Simulation summary

crystal & space group & case & theory & remark & calculated energy gap [eV] & measured \\
\hline
In2GaSb3 & No. 6 & - & DFT (PBEsol) & - & 0.00 & - \\
(110)-oriented zinc-blende aluminum phosphide surface & No. 216 & 11.7 Å film & hybrid DFT (HSE06) & - & 2.00 & bulk AlP (F-43m): band gap = 2.42 eV (298 K) \\
LaYCo2O6 & No. 155 & - & DFT-LDA & - & 0.00 & - \\
Al2AsSb & No. 156 & - & DFT (r2SCAN) & - & 0.79 & - \\
SiSe2 (silicon diselenide) & No. 122 & (110) slab, 8.0 Å film & DFT (r2SCAN) & - & 2.15 & bulk SiSe2 (phase not stated): band gap = 2.4 eV \\
CdZnO2 & No. 156 & - & HSE03 & - & 1.28 & - \\
(110)-oriented Li2ClF surface & No. 123 & 7.2 Å film & PBEsol+D3(BJ) & doubtful: the cells may differ in a second way, such as a distortion that only some of them made, so their differences needn't come from the stated change & 6.84 & - \\
InS & P63/mmc & - & HSE06@PBE & - & 1.49 & InS (orthorhombic, Pnnm): band gap = 2.07 eV (4.2 K) \\